First-principles data

When CrNbO4 (space group I-4m2) (+1% biaxial strain in the (110) plane) is calculated with SevenNet-l3i5 (machine-learned potential), the strain energy is 1.252 meV/atom and the mean in-plane stress (negative in compression) is 1.612 GPa.